clean Si(001)-2×1, strained by −3.0% in its plane, reaction Si2H6(g) → SiH3* + SiH3* (dissociative adsorption; the two halves go to facing atoms of two dimer rows) at whichever two nearby dimer atoms give the lowest path (bare Si and bare Si), 2.22 nm² cell by transition-state theory on RPBE//r²SCAN+rVV10 (remark: r2SCAN+rVV10 missed its lab check on barriers; a state with two lone dangling bonds may have a lower, spin-polarized form) → log10 of the rate of crossing the barrier in s⁻¹ (from the gas at 1 Torr, per free site, 400 °C) -4.8, log10 of the rate of crossing the barrier in s⁻¹ (from the gas at 1 Torr, per free site, 600 °C) -3.2, log10 of the rate of crossing the barrier in s⁻¹ (from the gas at 1 Torr, per free site, 800 °C) -2.2, log10 of the rate of crossing the barrier in s⁻¹ (from the gas at 1 Torr, per free site, 1000 °C) -1.5
Si0.5Ge0.5(100)-(2×1), with one H on each dimer atom, etch step (*Ge)2(*SiH)GeH + Cl2(g) → (*Ge)2GeHCl + *SiHCl (Cl2 breaking the Ge-Si dimer bond), 1.22 nm² cell by transition-state theory on RPBE//r²SCAN+rVV10 (remark: r2SCAN+rVV10 missed its lab check on barriers; a lower path may exist; one random arrangement of the alloy) → log10 of the rate of crossing the barrier in s⁻¹ (from the gas at 1 Torr, per free site, 25 °C) -5.1, log10 of the rate of crossing the barrier in s⁻¹ (from the gas at 1 Torr, per free site, 250 °C) -1.6, log10 of the rate of crossing the barrier in s⁻¹ (from the gas at 1 Torr, per free site, 600 °C) 0.4
α-cristobalite SiO2(101) with an F coverage of 4.9 nm⁻², ligand transfer F* + SiCl2(CH3)2 → Cl* + SiFCl(CH3)2, which hands Cl to a top Si atom (originally bonded to 3 O and 1 F), surface unit cell of 1.63 nm² by transition-state theory on ωB97M-V//r²SCAN+rVV10 (remark: r2SCAN+rVV10 missed its lab check on barriers) → log10 of the rate of crossing the barrier in s⁻¹ (from the gas at 1 Torr, per free site, 150 °C) -17.8, log10 of the rate of crossing the barrier in s⁻¹ (from the gas at 1 Torr, per free site, 250 °C) -14.3, log10 of the rate of crossing the barrier in s⁻¹ (from the gas at 1 Torr, per free site, 350 °C) -11.8, log10 of the rate constant of crossing the barrier in s⁻¹ (from the adsorbed state, 150 °C) -10.8, log10 of the rate constant of crossing the barrier in s⁻¹ (from the adsorbed state, 250 °C) -6.5, log10 of the rate constant of crossing the barrier in s⁻¹ (from the adsorbed state, 350 °C) -3.6